Calculated properties

cubic InNbCu4 (F-43m) by MS0 -> net spin moment 0.30 Bohr magnetons per atom
D019 Fe3Ga by DFT-PBEsol -> net spin moment 1.58 Bohr magnetons per atom
cubic LaNiSb (F-43m), cell parameters taken from LuNiSb by DFT (LDA) -> net spin moment 0.00 Bohr magnetons per atom
tetragonal CoRu3Ni4 (P4/mmm), cell parameters taken from CoPt3Ni4 by WC -> net spin moment 0.34 Bohr magnetons per atom
monoclinic CuBi2CrO6 (C2/m) by r2SCAN+rVV10 -> net spin moment 0.30 Bohr magnetons per atom
orthorhombic LiFeF4 (Cmmm), ε_[100] = +0.8%, uniaxial by DFT-HSE06 -> net spin moment 0.00 Bohr magnetons per atom
cubic BaSrCrTaO6 (F-43m), external pressure of 4 GPa by mTASK (remark: not the ground state) -> net spin moment 0.30 Bohr magnetons per atom
orthorhombic PtNO2F6 (Cmmm) by r2SCAN+D3(BJ) -> net spin moment 0.10 Bohr magnetons per atom
tetragonal Ir2CoGa (P4/mmm) by DFT-PBEsol (remark: not the ground state) -> net spin moment 0.36 Bohr magnetons per atom
monoclinic Zr2CrMnFe2 (C2/m) by DFT-r2SCAN (remark: doubtful) -> net spin moment 0.68 Bohr magnetons per atom
tetragonal Sc2TiInO (P4/mmm), cell parameters taken from Sc2TiAlO by LDA+U+SOC -> net spin moment 0.18 Bohr magnetons per atom
trigonal Mg3Mn3Se4Te2 (P3m1), cell parameters taken from Mg3Zn3Se4Te2 by DFT (LDA) -> net spin moment 1.24 Bohr magnetons per atom
orthorhombic VPd2 (Cmcm) by BLYP -> net spin moment 0.23 Bohr magnetons per atom
Ti2Ru (P-3m1) by DFT-r2SCAN -> net spin moment 0.43 Bohr magnetons per atom
PtNi3O6 (R3) by MVS -> net spin moment 0.00 Bohr magnetons per atom
orthorhombic Mn5Cu (Cmmm) by DFT-r2SCAN (remark: doubtful: the cell isn't fully relaxed) -> net spin moment 3.10 Bohr magnetons per atom
orthorhombic SrMnRuAs2 (F222) by DFT-PBEsol (remark: not the ground state) -> net spin moment 0.00 Bohr magnetons per atom
cubic VPt3 (Pm-3m), ε_[001] = -3%, uniaxial by GAM -> net spin moment 0.31 Bohr magnetons per atom; vs experiment: unstrained VPt3 (Cu3Au type, Pm-3m): saturation moment per atom 0.0253 μB (atomically ordered)
cubic Co2FeAl (Fm-3m), biaxial ε_∥ = -3%, (001) plane by r2SCAN+rVV10 -> net spin moment 1.25 Bohr magnetons per atom; vs experiment: unstrained Co2FeAl (Heusler, Fm-3m): saturation moment per atom 1.24 μB
hexagonal FeSi (P6_3/mmc) by DFT-PBEsol -> net spin moment 0.65 Bohr magnetons per atom; vs experiment: FeSi (phase not stated): saturation moment per atom 0.1 μB (5 K, disordered alloy, per Fe atom, magnetisation measurements)
GdFe2Si2 (I4/mmm) by DFT-r2SCAN -> net spin moment 1.79 Bohr magnetons per atom
trigonal MnTeF (P3m1), cell parameters taken from MnSeF by rVV10 -> net spin moment 1.36 Bohr magnetons per atom
rhombohedral MnHfBr6 (R-3) by DFT-r2SCAN -> net spin moment 0.00 Bohr magnetons per atom
WMn2Pt (P4/mmm), +0.8% uniaxial strain along [110] by WC -> net spin moment 0.51 Bohr magnetons per atom